First-principles data

Crystal	System	Functional	Remark	E_FS relative to isolated DB⁰ + H2(g) + h⁺ at the Si0.75Ge0.25 VBM [eV]
near-interface Si dangling-bond defect (two Ge neighbors, one Si neighbor) in HfO2/SiO2/strained Si0.75Ge0.25(001) (lattice-matched in plane to Si)	0.6 Å into the Si0.75Ge0.25 from interface 4, the lower (001) face of Si0.75Ge0.25 against SiO2, total charge +1, reaction: Si-H + H on an anion → bare Si + H2	HISS	one path at one site in one model; an end point may not be fully relaxed; the path dips below its end; the same calculation in HSE06 missed its lab check	0.41